MgCd3Zn2O6 [P3m1, No. 156], neutral O vacancy (V_O) (site 5 of 6), supercell size: 36 atoms by r²SCAN → mean outward displacement of first-shell atoms from the defect site -0.296 Å, maximum displacement of a host atom from its unrelaxed position 0.311 Å